According to DFT-HSE06, ZrNI [R-3m] has a calculated energy band gap of 1.45 eV.